Simulation summary

Q: What does r²SCAN+SOC give for ZnCd3S3Te (11-20) (#156) (6.2 Å thick film) (remark: doubtful: it includes the strain energy of another functional's geometry)?
A: The specific surface energy is 0.29 J m-2.

Q: What does GGA-PBEsol give for HfPo (001) (#225) (11.9 Å thick film)?
A: The specific surface energy is -1.02 J m-2.

Task: estimate the PET-OMat-S (machine-learned potential) result for CuDyOSe (100) (#129) (3.8 Å thick film) (remark: not the ground state).
Answer: specific surface energy 0.59 J m-2

Task: estimate the r²SCAN result for the (010) surface of BaSI (C2/m) (6.4 Å film).
Answer: specific surface energy 0.24 J m-2

Q: What does r²SCAN give for Pt8Ru (110) (#139) (17.6 Å thick film)?
A: The specific surface energy is 1.94 J m-2.

Task: estimate the HSEsol result for the (110) surface of Y3PdAg2 (P4/mmm) (5.0 Å film) (remark: doubtful: it includes the strain energy of another functional's geometry).
Answer: specific surface energy 1.07 J m-2

Task: estimate the LDA result for Al3B2As5 (100) (#119) (7.4 Å thick film) (remark: doubtful: it includes the strain energy of another functional's geometry).
Answer: specific surface energy 0.98 J m-2

Task: estimate the PET-MAD-S 1.6+D3(BJ) (machine-learned potential) result for ZnKP (11-20) (#194) (4.0 Å thick film).
Answer: specific surface energy 0.67 J m-2

Q: What does GGA-PBEsol give for AgMgBaGe2 (100) (#119) (9.0 Å thick film)?
A: The specific surface energy is 0.93 J m-2.

Task: estimate the vdW-DF3-opt2 result for Al4Ni2Co (100) (#12) (13.1 Å thick film) (remark: doubtful: it includes the strain energy of another functional's geometry).
Answer: specific surface energy 1.67 J m-2

Q: What does r²SCAN give for VSrO3 (010) (#11) (4.0 Å thick film)?
A: The specific surface energy is 0.66 J m-2.

Q: What does r²SCAN give for GaZnTiHf (100) (#119) (6.2 Å thick film)?
A: The specific surface energy is 1.77 J m-2.

Q: What does r²SCAN+rVV10 give for the (110) surface of Nb2Mo2CN3 (P2/m) (12.7 Å film)?
A: The specific surface energy is 2.85 J m-2.

Task: estimate the GGA-PBEsol result for Al2GaIn2Sb5 (100) (#119) (8.9 Å thick film).
Answer: specific surface energy 0.53 J m-2

Q: What does BLYP give for InCuNi2 (100) (#119) (9.3 Å thick film) (remark: doubtful: it includes the strain energy of another functional's geometry)?
A: The specific surface energy is 0.81 J m-2.

Q: What does r²SCAN give for the (110) surface of RuPdZnGa (F-43m) (4.2 Å film)?
A: The specific surface energy is 1.68 J m-2.

Q: What does HISS give for beta-platinic oxide (100) (#58) (13.4 Å thick film) (remark: doubtful: it includes the strain energy of another functional's geometry)?
A: The specific surface energy is 2.55 J m-2.

Q: What does PET-OMat-S (machine-learned potential) give for Co2CaP2 (100) (#139) (7.6 Å thick film)?
A: The specific surface energy is 1.13 J m-2.

Task: estimate the r²SCAN+D3(BJ) result for IrNbSr (100) (#129) (9.1 Å thick film).
Answer: specific surface energy 1.62 J m-2

Task: estimate the HSE06 result for In2ZnBa5 (010) (#55) (7.1 Å thick film) (remark: doubtful: it includes the strain energy of another functional's geometry).
Answer: specific surface energy 0.31 J m-2

Q: What does LDA give for Cu3YLa2O6 (110) (#12) (3.6 Å thick film) (remark: doubtful: it includes the strain energy of another functional's geometry)?
A: The specific surface energy is 0.90 J m-2.

Task: estimate the r²SCAN result for CdTlSbCl6 (11-20) (#149) (3.4 Å thick film).
Answer: specific surface energy 0.20 J m-2

Task: estimate the LDA result for IrSc6As2 (10-10) (#189) (6.3 Å thick film) (remark: doubtful: it includes the strain energy of another functional's geometry).
Answer: specific surface energy 1.27 J m-2

Q: What does r²SCAN+D3(BJ)-ATM give for Bi2CaO4 (010) (#12) (8.8 Å thick film)?
A: The specific surface energy is 1.03 J m-2.

Q: What does EAM (force field) give for Pt2FeW (110) (#123) (7.7 Å thick film)?
A: The specific surface energy is 2.40 J m-2.

Q: What does HSE06 give for Ag2ThBa2Se5 (010) (#12) (4.3 Å thick film)?
A: The specific surface energy is 0.46 J m-2.

Q: What does r²SCAN give for the (110) surface of MgNi2Al (Fm-3m) (8.3 Å film)?
A: The specific surface energy is 1.50 J m-2.

Q: What does r²SCAN give for the (101) surface of Ta2Ru3Al (P4/mmm) (5.9 Å film)?
A: The specific surface energy is 3.08 J m-2.

Q: What does PET-MAD-S 1.6 (machine-learned potential) give for Ag8Y (110) (#139) (6.2 Å thick film)?
A: The specific surface energy is 0.96 J m-2.

Q: What does HSE06 give for HgCd2Te3 (010) (#44) (6.9 Å thick film)?
A: The specific surface energy is 0.25 J m-2.

Task: estimate the HSE06 result for AuAsTe (100) (#12) (11.5 Å thick film) (remark: doubtful: it includes the strain energy of another functional's geometry).
Answer: specific surface energy 0.28 J m-2

Q: What does HSE06 give for Al4CuPt (100) (#12) (20.2 Å thick film) (remark: doubtful: it includes the strain energy of another functional's geometry)?
A: The specific surface energy is 1.34 J m-2.